Simulation summary

Q: What does HSE give for the (11-20) surface plane of Cs3RbNa2As2 (space group P3m1) (thickness t = 13.5 Å)?
A: The calculated direct band gap is 0.470 eV.